DFT results

| Formula | Case | Theory | Remark | Change in E_ads with respect to the pristine surface (positive = less strongly bound) [eV] |
|---|---|---|---|---|
| H2 adsorbed on a Ru(0001) slab already carrying 1.9 Me-amd per nm² | 1.59 nm² cell, Me-amd: N,N'-dimethylacetamidinate | rev-vdW-DF2 | this method missed its lab check on clean surfaces; it may split as it lands; the clean surface's cell may differ in width | 0.04 |